[rev-vdW-DF2] α-cristobalite SiO2(101) with 4.9 single silanols per nm², band of the antisymmetric C-H stretch of CH3 bonded to O (6 modes per cell) at the reacting site after the step O-H* + Si(nPr)(OMe)3 → O-Si(OMe)3* + C3H8, 1.6 nm² cell (remark: such values missed their lab check in r2SCAN+rVV10; the product may have lower forms): ω_harm (intensity-weighted mean) = 3022 cm-1